MgBeSe2 (I-42d) was studied in r2SCAN+rVV10, where its volume equals 21.1 A^3/atom.